| crystal | symmetry | system | method | remark | result |
|---|---|---|---|---|---|
| monoclinic hafnium oxide | P2_1/c, no. 14 | Ir(i) center, total magnetization (μB): 1 for q = +4, 0 for q = +3 | r2SCAN + one-dimensional multiphonon theory with HSE06 coupling | an unsure charge correction; the host also self-traps holes; the repulsion is overstated; such values missed their lab check badly, and real capture can be far faster | direct non-radiative multiphonon capture cross-section for holes at 300 K, defect initially in charge state +3 2.2e-23 cm² |
| diamond-cubic germanium | - | C(Ge)–N(Ge), at the measured lattice, charge -3, atom: N with 1 C at 1.24 Å and 1 Ge at 1.87 Å, part of the defect | r2SCAN ΔSCF | such values missed their lab check; one k-point can split like atoms by about 0.3 eV | N 1s XPS chemical shift vs. N on the Ge site (q = -1) 0.18 eV; N 1s initial-state CLS vs. N_Ge (q = -1) -0.30 eV; core-hole screening contribution to the N 1s binding-energy shift with respect to substitutional N_Ge with charge -1 0.48 eV |